First-principles data

WOF5(OH)³⁻ ion in water solution, pentagonal bipyramidal, doublet by B3LYP-D4/C-PCM with no outer waters -> shortest bonded W–F distance 2.004 angstrom, longest W–F bond 2.124 angstrom, d(W–O_oxo) 1.836 angstrom, r(W-OH) 2.019 angstrom